Experiment gives the (001) surface of Mo (Im-3m) a work function of 4.53 eV (bcc, single crystal, (001) face). When the (001) surface of Mo in Im-3m (7.9 Å film) is calculated with LDA, the work function is 4.25 eV. We ran r2SCAN on F substituting for B (F_B) (site 2 of 2) in ThCr₂B₆ in Immm (16.7% F) and found that its lattice constant a is 3.105 Å, its lattice constant b is 6.848 Å, its lattice constant c is 8.890 Å, its mean distance from the doped site to its 3 nearest neighbours is 2.196 Å and its change in volume per atom is 11.31 %. We ran PBEsol on a neutral Mg vacancy in Mg3ZnO4 in Pm-3m (32-atom cell) (remark: doubtful: the moment doesn't fit the electron count, so bands are partly filled on this k-mesh) and found that its net spin moment of the cell is 0.745 μB and its largest spin moment on one atom is 0.052 μB. When the (010) surface of SnGeS2 in Cm (3.9 Å film) is calculated with LDA, the surface energy is 0.29 J/m². When half-Heusler HfNiSi is calculated with PBEsol, the volume is 15.7 Å³ per atom. When Sc2AgTiN4 in P-6m2 is calculated with PBEsol, the density of states within about 0.4 eV of the Fermi level is 0.212 states/eV per atom. When I substituting for S (I_S) (site 2 of 2) in Cd₅S₂SeTe₂ in Cm (1 in 6) is calculated with r2SCAN, the lattice constant a is 7.708 Å, the lattice constant b is 4.447 Å, the lattice constant c is 18.27 Å, the mean distance from the doped site to its 4 nearest neighbours is 3.081 Å and the change in volume per atom is 3.946 %. When Zn substituting for Al (Zn_Al) in wurtzite aluminum phosphide in P6₃mc (1 in 18) is calculated with r2SCAN, the lattice constant a is 3.860 Å, the lattice constant c is 6.344 Å, the mean distance from the doped site to its 4 nearest neighbours is 2.370 Å and the change in volume per atom is -0.141 %.